First-principles data

DD-RSH-CAM run on Dy2O3 in Ia-3, vanadium (V, which isn't a vacancy) on Dy's site, on the 24d site with 6 O neighbours at a mean 2.28 Å (remark: this method missed its lab check) finished: highest stable charge = 2 e, lowest stable charge = -1 e
r2SCAN with HSE06 band edges run on ScAl₇N₈ in Cm, Ba-for-Al substitution (Ba_Al), chemically ordered alloy, 2a site, 4 N neighbors, mean bond length 1.91 Å (remark: a further charge may be stable; this method missed its lab check) finished: highest stable charge = 0.00 e, lowest stable charge = -1 e
DD-RSH-CAM run on rhombohedral Bi₂Se₃ in R3̄m, Sr-for-Bi substitution (Sr_Bi) (remark: this method missed its lab check) finished: highest stable charge = 0.00 e, lowest stable charge = -1 e
r2SCAN+rVV10 with HSE06 band edges run on GaAlSb₂ in P4̄m2, Ti-for-Al substitution (Ti_Al), alloy with ordered site occupancies (remark: this method missed its lab check) finished: highest stable charge = 1 e, lowest stable charge = -1 e
DD-RSH-CAM run on HfZrO₄ in P1̄, Al at an interstitial site (Alᵢ), alloy with ordered site occupancies (remark: a lower state may be missing; a further charge may be stable; this method missed its lab check) finished: highest stable charge = 3 e, lowest stable charge = -1 e
r2SCAN with HSE06 band edges run on MgZnO2 in Pmc21, Cr on Mg's site, an ordered alloy (remark: a further charge may be stable; a charge may not be stable; this method missed its lab check) finished: highest stable charge = 3 e
DD-RSH-CAM run on cubic Sc₂O₃, N at an interstitial site (Nᵢ) (remark: a lower state may be missing; a further charge may be stable; this method missed its lab check) finished: highest stable charge = 3 e
r2SCAN+rVV10 with HSE06 band edges run on cristobalite-like GeSe₂ in I4̄2d, P at an interstitial site (Pᵢ) (remark: a lower state may be missing; a charge may not be stable; a further charge may be stable) finished: highest stable charge = 3 e